With r²SCAN+rVV10, we obtain for the band of the umbrella of CH3 bonded to N (4 modes per cell) at the reacting site after the step O-SiMe3* + ZrCp(NMe2)3 → O-Zr(C5H5)(NMe2)2* + SiMe3(NMe2) (earlier: SiMe3(NMe2) binds at O-H and loses NMe2 as HNMe2) on (101) surface of α-cristobalite SiO2 with 4.9 Q³ silanols/nm² (1.6 nm² surface cell) (remark: such values missed their lab check in r2SCAN+rVV10; the product may have lower forms) a lowest harmonic normal-mode frequency within the band of 1426 1/cm and a harmonic wavenumber of the highest mode in the band of 1459 1/cm.

With r²SCAN+rVV10, we obtain for the band of the antisymmetric deformation of SiH3 bonded to O (mixed with the O-Si stretch of SiH3 bonded to O; 2 modes per cell) at the reacting site after the step O-H* + SiH3(NSi2H6) → O-SiH3* + disilazane on hydroxylated α-Al2O3(0001) slab bearing 15.3 bridging OH per square nanometer of surface (1.4 nm² surface cell) (remark: such values missed their lab check in r2SCAN+rVV10; the product may have lower forms) a lowest harmonic normal-mode frequency within the band of 953 1/cm and a harmonic wavenumber of the highest mode in the band of 966 1/cm.